tetragonal Na2Li3B5O10 [I-4]
functional: r²SCAN
theoretical E_gap: 8.0 eV

tetragonal LiAgIn2Te4 [I-4]
functional: r²SCAN
V/N: 34 Å³ per atom

rhombohedral Tl2O [R-3m]
functional: r²SCANh
magnetic moment per atom: 0.0 μB/atom

tetragonal KNiO2 [I-42d]
functional: r²SCAN
formation energy per atom: -1.2 eV per atom

ScTa4N5 [R-3m]
functional: r²SCAN
V/N: 11 Å³ per atom

chalcopyrite CuAlSe2 [I-42d]
functional: r²SCAN
r2SCAN high-frequency relative permittivity: 6.96
experiment: electronic permittivity = 6.3 (298 K, from refractive index squared)

Sr2TiSnO6 [I4/m]
functional: r²SCANh
theoretical E_gap: 4.6 eV

cubic Lu3SnN [Pm-3m]
functional: r²SCAN
formation energy per atom: -1.1 eV per atom

cubic Ca2TiO4 [Fd-3m]
functional: r²SCANh
theoretical E_gap: 5.4 eV

Pr2InSb4 [P-4m2]
functional: r²SCAN+rVV10
V/N: 30 Å³ per atom

RbMnCl4 [Pm]
functional: GGA-PBE
crystal density: 2.70 g cm⁻³
energy above the lowest-energy combination of other phases: 34 meV atom⁻¹
E_coh per atom: 3.09 eV per atom

Cs2RbYF6 [P-1]
functional: HSE06
theoretical E_gap: 8.0 eV